Simulation summary

model SiOCH: methylated a-SiO2, 2.8 Si-CH3 nm⁻², 1.4 OH nm⁻², bis(ethylcyclopentadienyl)ruthenium adsorbed on a full inhibitor layer of 1,3-dimethylimidazol-2-ylidene (bound by IMe + H* → C5H9N2*; 0.7 per nm²), lateral cell area: 1.45 nm²
functional: r2SCAN+rVV10
remark: one patch of a glass that a learned potential made; the slab may have a lower form
shortest distance from the molecule's Ru to the surface's H: 2.53 Å
height of the precursor's Ru above the undisturbed layer's top heavy atom: 2.1 Å
net Bader charge of the adsorbed molecule: 0.04 e

amorphous Al2O3 with 7.2 OH per 100 Å² of surface, bis(ethylcyclopentadienyl)ruthenium adsorbed, lateral cell area: 1.11 nm²
functional: r2SCAN+rVV10
remark: includes a surface proton's move; one patch of a glass that a learned potential made; the slab has a lower form
shortest distance from the molecule's Ru to the surface's H: 2.82 Å
net Bader charge of the adsorbed molecule: 0.03 e

native cobalt oxide, modelled as wurtzite CoO(0001) with 5.7 bridging OH/nm², bis(ethylcyclopentadienyl)ruthenium adsorbed on a full inhibitor layer of aniline (bound by aniline + OH* → C6H6N* + H2O; 3.6 per nm²), less one molecule per cell,, lateral cell area: 1.40 nm²
functional: r2SCAN+rVV10
remark: the reference layer relaxed to a lower form
shortest distance from the molecule's Ru to the surface's H: 2.80 Å
height of the precursor's Ru above the undisturbed layer's top heavy atom: -0.5 Å
net Bader charge of the adsorbed molecule: -0.01 e